Calculated properties

DFT (r2SCAN) predicts that Ba8V15TcO40(SeO3)8 in Pm has a density of 4.40 g/cm³, an energy above competing phases of 5 meV/atom and a cohesive energy of 5.36 eV/atom.